Compound & Method & Remark & Result \\
\hline
Mo/Au(111) (single adatom, 3% biaxial tensile strain) & r²SCAN+rVV10 & not checked against measurements; the adatom is metastable, as it's lower once it enters or rearranges the surface; functionals disagree on its spin & lowest hopping diffusion barrier 0.080 eV \\
Ti adatom on Rh(111) & r²SCAN+rVV10 & this method missed its lab check on barriers; the slab's magnetism may be an artefact & lowest hopping diffusion barrier 0.312 eV \\
a single C adatom on bare RuAl(110) & r²SCAN+rVV10 & this method missed its lab check on barriers; the program warned about an electronic state; the slab's magnetism may be an artefact & lowest hopping diffusion barrier 1.755 eV \\
single adatom of Co on Cu(111) with one quarter of its top-layer sites taken by Pt & RPBE & not checked against measurements; the added element's arrangement is assumed & lowest hopping diffusion barrier 0.244 eV \\
Rh/α-quartz SiO$_{2}$(0001) (single adatom, bare siloxane-terminated surface) & HSE06//r²SCAN+rVV10 & the same calculation in r2SCAN+rVV10 missed its lab check on barriers; the adatom is metastable, as it's lower once it enters or rearranges the surface; it may sink or react before it hops; assumes that the spin changes freely along the path; functionals disagree on its spin & lowest hopping diffusion barrier 0.027 eV; activation energy for adatom hopping in the second easiest direction 0.066 eV \\
adsorbed W monomer on a pseudomorphic Pt double layer on Ru(0001) & RPBE & not checked against measurements; the adatom is metastable, as it's lower once it enters or rearranges the surface; the added element's arrangement is assumed & lowest hopping diffusion barrier 0.138 eV \\
a single Si adatom on Si(100)-(2×1), with one Cl on each dimer atom & rev-vdW-DF2 & the same calculation in r2SCAN+rVV10 missed its lab check on barriers; the adatom is metastable, as it's lower once it enters or rearranges the surface; it may sink or react before it hops & lowest hopping diffusion barrier 0.495 eV; activation energy for adatom hopping in the second easiest direction 1.410 eV \\
one W adatom on the Ag(111) surface biaxially compressed by 1.5% & r²SCAN+rVV10 & not checked against measurements & lowest hopping diffusion barrier 0.033 eV \\
a single O adatom on bare GaN(10-10) & DFT-PBEsol & the same calculation in r2SCAN+rVV10 missed its lab check on barriers; the program warned about an electronic state & lowest hopping diffusion barrier 1.641 eV \\
isolated aluminum atom adsorbed on pristine monoclinic ZrO$_{2}$(-111) & r²SCAN+rVV10 & this method missed its lab check on barriers & lowest hopping diffusion barrier 0.907 eV; activation energy for adatom hopping in the second easiest direction 1.055 eV \\
single adatom of Cu on Al(111) with one quarter of its top-layer sites taken by Zn & r²SCAN+rVV10 & not checked against measurements; the added element's arrangement is assumed & lowest hopping diffusion barrier 0.171 eV; exchange diffusion barrier with a surface atom 0.100 eV \\
isolated iron atom adsorbed on pristine monoclinic HfO$_{2}$(-111) & rev-vdW-DF2 & the same calculation in r2SCAN+rVV10 missed its lab check on barriers; the adatom is metastable, as it's lower once it enters or rearranges the surface; it may sink or react before it hops; functionals disagree on its spin & lowest hopping diffusion barrier 0.861 eV; activation energy for adatom hopping in the second easiest direction 0.885 eV \\